Calculated properties

GLLB-SC predicts that Cd3Zn2Se3Te2 (Cm) (-1.5% uniaxial strain along [100]) has a calculated direct band gap of 1.066 eV.
LDA (VWN) predicts that Sc$_2$Pt$_{11}$AuIn$_2$ (I4/mmm) has an average DOS within approximately ±0.4 eV of the Fermi level of 0.541 states/eV per atom.
r²SCAN gives RuNi$_2$Cu$_3$ (Pm) (biaxially strained by +2% in the (010) plane, cell otherwise fixed) an average nearest-neighbor distance ⟨d$_{NN}$⟩ of 2.516 Å, a minimum first-shell coordination distance d$_{min}$ of Ni of 2.497 Å and a longest Ni bond length in the first coordination shell of 2.626 Å.
SevenNet-l3i5 (machine-learned potential) gives AgCu (P4/mmm) a V/N of 15.0 Å³ per atom.